DFT (r2SCAN) gives the (11-20) TaWC<sub>2</sub> surface (P-6m2, No. 187) (4.4 Å thick film) a density of states within about 0.2 eV of the Fermi level of 0.530 states/eV per atom. HSE06+D3 gives a nanosheet of InBiS (C2/m, No. 12) (3-layer) a theoretical band gap of 1.42 eV. DFT (r2SCAN) gives In substituting for Pd in L12 PdCu3 (Pm-3m) (1 in 8) (remark: doubtful) a density of states within about 0.4 eV of the Fermi level of 0.270 states/eV per atom. DFT (PBEsol) gives the (001) SrMg<sub>2</sub>Ag surface (Cmcm, No. 63) (4.2 Å thick film) a surface energy of 0.78 J/m2. MS-B86bl predicts that Os substituting for Fe in Nb2V3Fe (R-3m) (1 in 4) has a density of states within about 0.4 eV of the Fermi level of 0.966 states/eV per atom. WC predicts that the (11-20) surface of CaHgI2 (R-3m) (15.4 Å film) has an electron affinity of 2.09 eV. DFT (PBEsol) predicts that the (110) PtPd<sub>4</sub> surface (I4/m, No. 87) (13.0 Å thick film) has a work function of 4.91 eV. DFT (PBEsol) predicts that the (001) surface of BeAs2 (P21/c) (11.0 Å film) has an electron affinity of 4.83 eV. DFT (PBEsol) predicts that the (010) Ti<sub>4</sub>Ni<sub>2</sub>P<sub>3</sub> surface (Amm2, No. 38) (10.7 Å thick film) (remark: doubtful: the smearing may have much effect on the result) has a work function of 3.72 eV. DFT (r2SCAN) predicts that the (11-20) surface of Sc4PtNi3 (R-3m) (11.2 Å film) has a density of states within about 0.2 eV of the Fermi level of 0.649 states/eV per atom. DFT (r2SCAN) gives Cs substituting for Rb (site 1 of 2) in Rb2Mo3As3 (P-6m2) (1 in 8) a density of states within about 0.4 eV of the Fermi level of 0.511 states/eV per atom. r²SCAN+rVV10 predicts that the (001) Zr<sub>2</sub>CoGe surface (P2<sub>1</sub>/m, No. 11) (13.7 Å thick film) has a density of states within about 0.2 eV of the Fermi level of 0.801 states/eV per atom. PET-MAD-S 1.6 (machine-learned potential) predicts that Ta<sub>8</sub>Nb<sub>2</sub>MoW (I4/mmm, No. 139) has a formation energy of -0.06 eV/atom. MACE-MPA-0 (machine-learned potential) predicts that the (11-20) CsNaCd<sub>2</sub>Sb<sub>2</sub> surface (P-3m1, No. 164) (9.7 Å thick film) has a surface energy of 0.34 J/m2. DFT (r2SCAN) gives substitutional La on the Ba site in BaMg<sub>2</sub>AgGa (I4mm, No. 107) (on 1 of 5 sublattice sites) a substitution energy of -0.26 eV. DFT (r2SCAN) predicts that MgAgO<sub>2</sub> (Cmmm, No. 65) has a formation energy of -1.54 eV/atom. DFT (r2SCAN) predicts that a neutral Ru antisite on the Rh site in RuRh<sub>2</sub>Ga<sub>3</sub> (P4/mmm, No. 123) (24-atom host supercell) has a density of states within about 0.4 eV of the Fermi level of 0.343 states/eV per atom. HSEsol predicts that Ga<sub>2</sub>Al<sub>2</sub>PAs<sub>3</sub> (Pmm2, No. 25) has a volume of 21.8 Å³/atom. DFT (r2SCAN) gives Mn substituting for Cu (site 6 of 7) in Ni5Cu7 (P3m1) (14.3% Mn) (remark: doubtful) a spin polarisation near the Fermi level of -53.40 %. DFT (PBEsol) gives Hf<sub>3</sub>ZrRe<sub>8</sub> (P3m1, No. 156) a theoretical band gap of 0.00 eV. DFT (r2SCAN) gives nitrogen substituting for oxygen (N_O) in Ba2MnWO6 (I4/mmm) (1 in every 18 substituted) (remark: not the ground state) a theoretical widest gap near the Fermi level of 0.582 eV and a theoretical gap between filled and empty levels of 0.582 eV. hybrid DFT (HSE06) predicts that the (11-20) YScCu<sub>2</sub>O<sub>4</sub> surface (P-3m1, No. 164) (8.4 Å thick film) has a theoretical band gap of 3.35 eV. hybrid DFT (HSE06) predicts that Hg<sub>2</sub>B<sub>23</sub>P<sub>10</sub>As<sub>10</sub>Sb<sub>5</sub> (P1, No. 1) (mid pair) (remark: doubtful: it includes the strain energy of another functional's geometry) has an interaction energy of the pair (negative for attraction) of -0.807 eV. HSE12s predicts that the (100) surface of TiFe2Al5 (I4/mmm) (3.9 Å film) (remark: doubtful: it includes the strain energy of another functional's geometry) has a surface energy of 1.60 J/m2.